self-trapped holes (a peroxide at charge +2) in amorphous In-Ga-Zn oxide (In:Ga:Zn = 4:2:3); DD-PBE0 (remark: a learned potential made the glass; not checked against measurements, and a related check on crystals missed); standard deviation of the (+2/0) charge transition level across sites at the top of the valence band: 0.17 eV; standard deviation of the (+2/0) charge transition level above the VBM, across sites at the top of the valence band: 0.15 eV